Relaxed structures from a DFT study of S on Si's site at the perfect screw dislocation in Si (Fd-3m)

They can include metastable forms and reference structures, such as a clean host or a free molecule. Learned potentials proposed many of the starting structures, and made any amorphous part.

The defect in the dipole's cell (SSi575, charge +1, net moment 1 μB), relaxed in r2SCAN:
576
Lattice="20.3435 -18.8596 1.9249 19.8426 18.8596 -1.9245 0 0 15.3992" pbc="T T T"
Si 28.891 9.812 -0.953
Si 13.282 8.976 -0.704
Si 26.658 9.066 -0.734
Si 13.277 6.617 -0.635
Si 15.504 9.773 -0.557
Si 24.413 13.009 -0.574
Si 17.763 5.876 -0.463
Si 24.44 5.922 -0.529
Si 19.974 9.039 -0.494
Si 22.196 9.844 -0.534
Si 15.505 12.13 -0.525
Si 22.191 12.203 -0.484
Si 19.981 6.683 -0.45
Si 17.724 12.933 -0.447
Si 17.79 3.522 -0.322
Si 17.706 15.288 -0.315
Si 19.916 16.105 -0.292
Si 19.843 18.456 -0.05
Si 13.568 -0.453 0.046
Si 15.732 0.364 -0.032
Si 32.484 0.353 0.007
Si 39.049 0.386 -0.001
Si 5.596 0.442 0.08
Si 24.64 -3.508 0.395
Si 13.503 -2.812 0.358
Si 5.486 2.786 0.357
Si 34.537 3.484 0.405
Si 26.858 -2.698 0.543
Si 28.747 0.568 0.483
Si 11.318 -3.703 0.643
Si 32.321 2.679 0.554
Si 7.718 3.51 0.605
Si 11.306 -6.022 0.718
Si 7.71 5.884 0.7
Si 29.147 -6.665 0.834
Si 30.012 6.669 0.854
Si 30.022 9.029 0.924
Si 9.055 -6.688 1.045
Si 9.925 6.653 1.045
Si 9.926 9.016 0.963
Si 31.366 -5.905 1.178
Si 27.759 6.013 1.181
Si 12.163 9.756 1.184
Si 25.546 9.848 1.238
Si 31.36 -3.532 1.257
Si 12.203 2.679 1.346
Si 27.742 3.697 1.27
Si 14.408 5.847 1.338
Si 25.546 12.213 1.3
Si 6.764 -2.664 1.378
Si 16.632 6.645 1.436
Si 23.322 6.707 1.405
Si 16.627 9.001 1.385
Si 23.319 9.064 1.373
Si 18.848 9.805 1.43
Si 14.386 12.906 1.391
Si 4.546 -3.487 1.5
Si 33.592 -2.798 1.533
Si 25.562 2.793 1.541
Si 14.424 3.488 1.487
Si 21.103 5.903 1.482
Si 18.842 12.16 1.472
Si 21.059 12.967 1.464
Si 10.285 -0.55 1.602
Si 18.913 2.736 1.636
Si 21.124 3.547 1.614
Si 21.032 15.321 1.604
Si 33.576 -0.458 1.892
Si 23.326 -0.382 1.922
Si 2.193 0.416 1.903
Si 12.404 0.355 1.881
Si 18.985 0.385 1.898
Si 25.488 0.433 1.852
Si 35.767 0.365 1.944
Si 16.779 -0.432 1.95
Si 6.676 -0.339 2.027
Si 19.155 -16.123 2.18
Si 21.368 -15.307 2.2
Si 21.274 -3.541 2.206
Si 16.83 -2.785 2.182
Si 21.346 -12.952 2.331
Si 19.087 -6.7 2.336
Si 21.305 -5.894 2.346
Si 14.618 -3.59 2.288
Si 23.483 -2.724 2.252
Si 35.672 2.709 2.275
Si 4.361 3.574 2.283
Si 16.887 -12.216 2.376
Si 23.565 -12.148 2.405
Si 16.877 -9.859 2.424
Si 23.564 -9.791 2.437
Si 19.098 -9.056 2.38
Si 14.631 -5.945 2.418
Si 14.665 -13.017 2.471
Si 25.788 -6.628 2.51
Si 10.155 -2.774 2.51
Si 12.414 -9.093 2.624
Si 25.784 -8.983 2.573
Si 12.417 -6.743 2.63
Si 28.039 -3.491 2.576
Si 31.152 3.502 2.585
Si 28.025 -5.86 2.696
Si 8.813 2.868 2.652
Si 31.152 5.863 2.708
Si 8.71 0.562 2.93
Si 28.743 0.614 2.939
Si 28.892 9.83 2.903
Si 7.935 -5.868 3.036
Si 11.059 5.849 3.038
Si 32.517 -6.755 3.097
Si 28.898 2.917 3.126
Si 26.659 9.083 3.147
Si 7.947 -3.498 3.154
Si 30.249 -2.759 3.19
Si 11.061 3.483 3.18
Si 13.285 6.629 3.225
Si 26.653 6.73 3.162
Si 13.282 8.989 3.156
Si 24.434 5.937 3.331
Si 15.508 9.775 3.295
Si 22.193 9.837 3.314
Si 15.507 12.13 3.325
Si 24.411 12.996 3.266
Si 34.722 -3.598 3.445
Si 17.756 5.869 3.385
Si 19.976 6.676 3.397
Si 19.972 9.033 3.354
Si 22.189 12.194 3.363
Si 17.724 12.936 3.407
Si 3.398 -2.719 3.483
Si 15.563 2.7 3.471
Si 17.779 3.513 3.524
Si 24.444 3.583 3.457
Si 17.704 15.291 3.538
Si 36.934 -2.788 3.552
Si 22.236 2.77 3.564
Si 19.913 16.106 3.565
Si 3.238 -0.379 3.82
Si 36.917 -0.437 3.809
Si 26.724 -0.335 3.752
Si 15.606 0.357 3.827
Si 22.271 0.42 3.828
Si 39.11 0.386 3.849
Si 19.848 18.455 3.842
Si 13.381 -0.459 3.929
Si 20.088 -0.403 3.855
Si 5.405 0.436 3.897
Si 32.51 0.368 3.875
Si 22.494 -16.094 4.099
Si 18.042 -15.339 4.144
Si 17.947 -3.57 4.124
Si 20.157 -2.754 4.1
Si 30.388 -0.542 4.124
Si 24.629 -3.489 4.237
Si 13.49 -2.803 4.207
Si 5.472 2.795 4.208
Si 18.012 -12.984 4.279
Si 24.686 -12.932 4.333
Si 20.231 -12.178 4.267
Si 20.221 -9.821 4.307
Si 22.443 -9.017 4.348
Si 15.755 -6.725 4.332
Si 22.435 -6.659 4.295
Si 17.972 -5.924 4.255
Si 34.531 3.494 4.257
Si 13.542 -12.236 4.441
Si 15.759 -9.082 4.365
Si 24.657 -5.851 4.389
Si 26.847 -2.665 4.352
Si 32.311 2.689 4.402
Si 26.91 -12.151 4.502
Si 13.54 -9.884 4.504
Si 26.91 -9.796 4.514
Si 11.259 -3.526 4.457
Si 7.657 3.685 4.492
Si 11.267 -5.901 4.554
Si 7.669 6.004 4.565
Si 29.148 -6.688 4.68
Si 30.015 6.664 4.697
Si 29.139 -9.046 4.758
Si 9.93 9.024 4.814
Si 30.019 9.024 4.77
Si 9.051 -6.667 4.903
Si 9.921 6.666 4.89
Si 31.401 -6.024 4.999
Si 31.418 -3.704 5.048
Si 27.791 5.92 5.046
Si 27.788 3.56 5.142
Si 12.162 9.766 5.055
Si 25.531 9.872 5.096
Si 6.774 -2.697 5.199
Si 12.213 2.649 5.225
Si 14.409 5.833 5.192
Si 16.629 8.998 5.236
Si 23.312 9.068 5.227
Si 25.532 12.226 5.159
Si 14.389 12.906 5.244
Si 4.553 -3.506 5.339
Si 14.433 3.47 5.345
Si 21.095 5.908 5.334
Si 16.632 6.639 5.289
Si 23.312 6.712 5.26
Si 18.851 9.803 5.281
Si 18.847 12.16 5.322
Si 21.067 12.969 5.314
Si 33.601 -2.814 5.368
Si 25.566 2.8 5.385
Si 8.689 0.532 5.451
Si 18.904 2.737 5.485
Si 21.114 3.554 5.466
Si 21.043 15.326 5.452
Si 33.671 -0.457 5.699
Si 6.57 -0.372 5.732
Si 18.965 0.386 5.733
Si 25.628 0.454 5.664
Si 16.776 -0.433 5.758
Si 23.423 -0.371 5.762
Si 2.207 0.415 5.812
Si 35.836 0.362 5.773
Si 12.301 0.323 5.875
Si 19.174 -16.124 6.029
Si 21.383 -15.313 6.049
Si 16.823 -2.784 6.025
Si 14.614 -3.593 6.134
Si 21.28 -3.532 6.059
Si 23.493 -2.714 6.104
Si 35.684 2.702 6.11
Si 4.36 3.574 6.141
Si 21.356 -12.957 6.181
Si 16.887 -12.209 6.228
Si 19.1 -9.05 6.233
Si 19.091 -6.694 6.19
Si 21.31 -5.887 6.198
Si 14.666 -13.01 6.328
Si 23.574 -12.154 6.256
Si 16.879 -9.853 6.277
Si 23.565 -9.799 6.286
Si 14.631 -5.947 6.26
Si 12.408 -9.086 6.447
Si 25.791 -9.018 6.416
Si 12.409 -6.729 6.433
Si 25.782 -6.656 6.35
Si 28 -3.51 6.384
Si 8.821 2.755 6.359
Si 31.127 3.488 6.435
Si 28.007 -5.875 6.531
Si 10.165 -2.883 6.504
Si 30.376 -0.593 6.621
Si 31.136 5.856 6.558
Si 10.266 -0.577 6.78
Si 28.889 9.818 6.75
Si 7.918 -5.862 6.896
Si 30.252 -2.898 6.878
Si 11.042 5.847 6.882
Si 32.514 -6.743 6.977
Si 7.917 -3.497 7.034
Si 11.029 3.479 7.002
Si 26.649 6.729 6.98
Si 13.284 8.971 7.006
Si 26.656 9.078 6.98
Si 28.91 2.781 7.053
Si 13.278 6.613 7.071
Si 15.505 9.771 7.146
Si 24.414 13.008 7.13
Si 17.763 5.876 7.24
Si 24.433 5.933 7.176
Si 19.974 9.039 7.209
Si 22.196 9.844 7.169
Si 15.507 12.129 7.176
Si 22.191 12.202 7.219
Si 34.724 -3.6 7.285
Si 3.418 -2.722 7.327
Si 15.58 2.706 7.333
Si 24.443 3.58 7.305
Si 19.981 6.683 7.253
Si 17.725 12.931 7.255
Si 36.93 -2.787 7.407
Si 22.233 2.769 7.408
Si 17.79 3.522 7.381
Si 17.706 15.286 7.385
Si 19.915 16.104 7.41
Si 32.391 0.322 7.56
Si 22.277 0.417 7.647
Si 13.569 -0.452 7.748
Si 3.376 -0.378 7.686
Si 20.074 -0.402 7.692
Si 26.63 -0.368 7.676
Si 36.875 -0.439 7.684
Si 15.734 0.365 7.672
Si 39.064 0.386 7.714
Si 19.847 18.455 7.662
Si 5.599 0.441 7.783
Si 20.151 -2.753 7.949
Si 28.755 0.537 7.854
Si 22.492 -16.091 7.964
Si 18.049 -15.337 7.987
Si 17.94 -3.565 7.972
Si 18.016 -12.984 8.125
Si 20.234 -12.178 8.113
Si 22.435 -6.664 8.145
Si 17.965 -5.921 8.105
Si 24.629 -3.507 8.084
Si 13.504 -2.811 8.059
Si 5.487 2.786 8.058
Si 34.529 3.47 8.088
Si 24.69 -12.93 8.194
Si 20.223 -9.823 8.155
Si 15.752 -9.081 8.216
Si 22.444 -9.02 8.196
Si 15.745 -6.724 8.183
Si 24.658 -5.863 8.233
Si 26.845 -2.689 8.2
Si 32.311 2.645 8.205
Si 13.527 -12.228 8.29
Si 11.319 -3.701 8.344
Si 7.718 3.51 8.306
Si 26.905 -12.13 8.402
Si 13.524 -9.864 8.351
Si 26.907 -9.78 8.391
Si 11.307 -6.021 8.42
Si 7.711 5.885 8.4
Si 29.143 -6.676 8.522
Si 30.013 6.669 8.549
Si 29.143 -9.04 8.61
Si 30.021 9.029 8.625
Si 9.055 -6.683 8.747
Si 9.925 6.654 8.746
Si 9.925 9.019 8.665
Si 31.369 -5.943 8.856
Si 31.387 -3.577 8.874
Si 27.769 5.987 8.885
Si 12.159 9.766 8.889
Si 12.203 2.679 9.047
Si 27.761 3.658 8.956
Si 14.408 5.847 9.043
Si 25.546 9.85 8.95
Si 25.546 12.215 9.007
Si 6.765 -2.665 9.079
Si 16.631 6.645 9.138
Si 23.322 6.709 9.113
Si 16.627 9.002 9.088
Si 23.318 9.066 9.078
Si 18.847 9.805 9.132
Si 14.383 12.91 9.09
Si 4.547 -3.488 9.203
Si 33.598 -2.82 9.21
Si 25.565 2.8 9.232
Si 14.424 3.488 9.191
Si 21.103 5.904 9.186
Si 18.841 12.16 9.175
Si 21.058 12.967 9.166
Si 10.285 -0.549 9.302
Si 18.914 2.736 9.34
Si 21.126 3.548 9.321
Si 21.031 15.321 9.306
Si 33.481 -0.477 9.488
Si 25.51 0.443 9.539
Si 23.342 -0.381 9.625
Si 2.195 0.416 9.61
Si 12.404 0.355 9.582
Si 18.985 0.386 9.61
Si 35.704 0.354 9.615
Si 16.779 -0.432 9.657
Si 6.678 -0.339 9.729
Si 19.16 -16.122 9.884
Si 21.371 -15.304 9.904
Si 21.276 -3.54 9.906
Si 16.83 -2.785 9.885
Si 21.349 -12.949 10.033
Si 19.087 -6.701 10.036
Si 21.306 -5.894 10.046
Si 14.618 -3.59 9.99
Si 23.487 -2.724 9.95
Si 35.652 2.695 9.965
Si 4.362 3.577 9.984
Si 16.882 -12.221 10.073
Si 23.568 -12.144 10.107
Si 16.875 -9.863 10.124
Si 23.568 -9.785 10.137
Si 19.097 -9.058 10.08
Si 14.631 -5.946 10.12
Si 14.658 -13.026 10.164
Si 25.793 -6.617 10.206
Si 28.013 -3.474 10.243
Si 10.155 -2.773 10.211
Si 31.157 3.481 10.243
Si 12.413 -9.093 10.325
Si 25.79 -8.977 10.272
Si 12.416 -6.744 10.331
Si 28.778 0.523 10.316
Si 28.04 -5.855 10.387
Si 8.813 2.869 10.353
Si 31.148 5.847 10.4
Si 8.712 0.563 10.631
Si 28.894 9.824 10.605
Si 7.935 -5.867 10.739
Si 11.058 5.852 10.739
Si 32.509 -6.739 10.803
Si 30.27 -2.854 10.788
Si 28.936 2.814 10.791
Si 7.947 -3.498 10.856
Si 11.06 3.485 10.88
Si 13.282 6.637 10.926
Si 26.666 6.703 10.867
Si 13.278 9 10.86
Si 26.666 9.065 10.85
Si 24.44 5.929 11.033
Si 15.504 9.781 10.996
Si 22.192 9.838 11.016
Si 15.5 12.137 11.028
Si 24.41 13 10.968
Si 34.716 -3.594 11.141
Si 17.756 5.869 11.087
Si 19.975 6.677 11.099
Si 19.971 9.033 11.056
Si 22.189 12.195 11.065
Si 17.719 12.939 11.106
Si 36.927 -2.787 11.249
Si 3.397 -2.718 11.184
Si 15.563 2.699 11.172
Si 17.779 3.513 11.226
Si 24.459 3.575 11.161
Si 17.696 15.295 11.239
Si 22.248 2.766 11.266
Si 19.907 16.108 11.263
S 30.37 -0.637 11.381
Si 26.797 -0.36 11.401
Si 3.243 -0.378 11.522
Si 36.862 -0.436 11.495
Si 32.458 0.326 11.516
Si 15.603 0.356 11.529
Si 22.299 0.417 11.538
Si 39.073 0.384 11.543
Si 19.833 18.457 11.531
Si 13.378 -0.46 11.63
Si 20.106 -0.404 11.56
Si 5.407 0.438 11.598
Si 22.495 -16.093 11.802
Si 18.028 -15.348 11.842
Si 17.95 -3.572 11.825
Si 20.162 -2.756 11.803
Si 24.634 -3.491 11.934
Si 13.489 -2.804 11.907
Si 5.474 2.797 11.909
Si 18.003 -12.992 11.978
Si 24.689 -12.928 12.033
Si 20.225 -12.182 11.967
Si 20.219 -9.824 12.007
Si 22.443 -9.018 12.048
Si 15.754 -6.73 12.032
Si 22.438 -6.659 11.995
Si 17.972 -5.927 11.955
Si 34.495 3.446 11.952
Si 13.536 -12.249 12.135
Si 15.755 -9.088 12.065
Si 24.663 -5.852 12.09
Si 26.859 -2.674 12.055
Si 32.24 2.654 12.097
Si 26.911 -12.145 12.203
Si 13.537 -9.894 12.203
Si 26.912 -9.789 12.214
Si 11.258 -3.528 12.158
Si 7.658 3.688 12.192
Si 11.266 -5.903 12.256
Si 7.67 6.008 12.265
Si 29.145 -6.673 12.384
Si 30.02 6.642 12.397
Si 29.141 -9.035 12.458
Si 9.928 9.033 12.514
Si 30.02 9.008 12.469
Si 9.051 -6.671 12.605
Si 9.922 6.673 12.589
Si 31.384 -5.97 12.693
Si 27.813 5.856 12.738
Si 31.408 -3.627 12.765
Si 27.829 3.469 12.849
Si 12.154 9.795 12.75
Si 25.533 9.869 12.79
Si 6.773 -2.696 12.899
Si 12.213 2.649 12.924
Si 14.408 5.833 12.889
Si 16.627 9 12.935
Si 23.314 9.065 12.926
Si 25.533 12.224 12.855
Si 14.382 12.915 12.947
Si 4.552 -3.503 13.039
Si 14.432 3.47 13.043
Si 21.097 5.906 13.032
Si 16.63 6.641 12.987
Si 23.315 6.708 12.96
Si 18.849 9.805 12.979
Si 18.845 12.162 13.02
Si 21.065 12.972 13.012
Si 33.606 -2.812 13.076
Si 25.587 2.779 13.085
Si 21.041 15.328 13.149
Si 8.691 0.533 13.151
Si 18.907 2.736 13.183
Si 21.119 3.551 13.164
Si 33.568 -0.467 13.42
Si 6.572 -0.371 13.432
Si 18.969 0.384 13.429
Si 25.725 0.44 13.365
Si 16.778 -0.436 13.455
Si 23.486 -0.376 13.459
Si 2.197 0.416 13.506
Si 35.766 0.356 13.457
Si 12.299 0.324 13.575
Si 19.163 -16.126 13.728
Si 21.376 -15.315 13.748
Si 16.823 -2.786 13.724
Si 14.613 -3.596 13.833
Si 21.29 -3.533 13.759
Si 23.509 -2.718 13.81
Si 35.662 2.695 13.813
Si 4.358 3.575 13.839
Si 21.353 -12.958 13.88
Si 16.869 -12.231 13.927
Si 19.093 -9.059 13.932
Si 19.09 -6.7 13.889
Si 21.311 -5.89 13.898
Si 14.64 -13.043 14.025
Si 23.573 -12.153 13.956
Si 16.869 -9.868 13.976
Si 23.566 -9.797 13.986
Si 14.63 -5.951 13.96
Si 12.407 -9.094 14.146
Si 25.794 -9.012 14.117
Si 12.407 -6.736 14.132
Si 25.788 -6.648 14.055
Si 28.003 -3.488 14.105
Si 8.822 2.757 14.058
Si 28.014 -5.858 14.24
Si 10.163 -2.883 14.203
Si 31.112 3.46 14.168
Si 31.133 5.837 14.265
Si 10.266 -0.577 14.48
Si 7.919 -5.864 14.595
Si 30.243 -2.85 14.62
Si 11.041 5.849 14.579
Si 32.497 -6.703 14.682
Si 7.917 -3.498 14.733
Si 11.029 3.48 14.701
Si 26.656 6.714 14.658
Si 28.915 2.736 14.824
Si 30.444 -0.567 14.893
Si 34.715 -3.593 15.007
Si 3.416 -2.719 15.024
Si 15.58 2.705 15.029
Si 24.454 3.567 15.004
Si 36.923 -2.784 15.109
Si 22.24 2.765 15.103
Si 22.295 0.412 15.331
Si 3.372 -0.376 15.379
Si 20.085 -0.404 15.38
Si 26.676 -0.377 15.431
Si 36.852 -0.435 15.369
Si 20.154 -2.754 15.646
Si 22.489 -16.091 15.661
Si 18.033 -15.345 15.684
Si 17.942 -3.566 15.669
Si 18.008 -12.99 15.824
Si 20.228 -12.183 15.811
Si 22.435 -6.666 15.845
Si 17.964 -5.923 15.803
Si 24.69 -12.929 15.892
Si 20.22 -9.827 15.854
Si 15.749 -9.087 15.915
Si 22.442 -9.022 15.895
Si 15.745 -6.728 15.882
Si 24.657 -5.865 15.938
Si 13.521 -12.241 15.993
Si 13.522 -9.873 16.05
Si 26.905 -12.128 16.101
Si 26.909 -9.776 16.092
Si 29.144 -9.031 16.311
